Simulation summary

r2SCAN molecular dynamics gives a PKA on the Ga sublattice of cubic GaP (space group F-43m, cubic) (144-atom simulation box at 0 K, individual trajectory at recoil energy 11.9 eV, 4 bonded P neighbours, impulse along [0.34 0.92 -1] at 49° to the direction towards one of them, Ga atom 3.7 Å forward along the recoil axis and 1.0 Å off it) a PE at 59.97 fs, referenced to the perfect lattice of 7.44 eV, a PE at 89.34 fs, referenced to the perfect lattice of 8.58 eV, a PE at 131.08 fs, referenced to the perfect lattice of 9.22 eV, a PE at 193.69 fs, referenced to the perfect lattice of 9.52 eV, a PE at 292.82 fs, referenced to the perfect lattice of 9.21 eV and a PE at 433.7 fs, referenced to the perfect lattice of 8.32 eV. PBEsol on r2SCAN geometries gives a PKA on the Al sublattice of AlF3 (α-AlF3 structure, struck atom bonded to 6 F, 176-atom cell, T = 0 K, recoil along [-0.28 1 -0.72 -0.28] (four-index hexagonal axes), 24° off the nearest bond vector, passing 0.8 Å from the F atom 1.6 Å ahead, one 74 eV recoil run) (remark: not checked against measurements) a trajectory's peak potential energy above that of the defect-free crystal of 44.69 eV. r²SCAN gives a recoiling Te atom in Sb2Te3 (tetradymite structure, bonded to 6 Sb, 140-atom cell at 0 K, at r2SCAN+rVV10's lattice, kicked along [0.66 -1 0.34 -0.02], 48° from pointing at a bonded neighbour, on a line that passes 0.9 Å from the Te atom 4.2 Å ahead, one trajectory after a recoil of 15.7 eV) (remark: not checked against measurements) a trajectory's peak potential energy above that of the defect-free crystal of 11.90 eV. r2SCAN molecular dynamics predicts that a recoiling Al atom in AlSb (space group F-43m) (bonded to 4 Sb, 144-atom cell at 0 K, kicked about 3° off [111], 3° from pointing at a bonded neighbour, on a line that passes 0.1 Å from the Sb atom 2.7 Å ahead, one trajectory after a recoil of 13.1 eV) has a PE at 36.08 fs, referenced to the perfect lattice of 1.63 eV, a PE at 54.74 fs, referenced to the perfect lattice of 3.62 eV, a PE at 82.19 fs, referenced to the perfect lattice of 6.73 eV, a PE at 120.87 fs, referenced to the perfect lattice of 10.13 eV, a PE at 184.18 fs, referenced to the perfect lattice of 9.54 eV and a PE at 271.84 fs, referenced to the perfect lattice of 8.80 eV. PBEsol on r2SCAN geometries predicts that a PKA on the O sublattice of Si2N2O (sinoite, lattice axes ordered c < b < a, site with 2 bonds to Si, 200-atom cell, 0 K, primary knock-on directed roughly 3° off [100], 18° from the nearest bond direction, line passing 0.5 Å from the Si atom 1.6 Å ahead, single MD trajectory, recoil energy 35.7 eV) (remark: not checked against measurements) has a trajectory's peak potential energy above that of the defect-free crystal of 25.97 eV.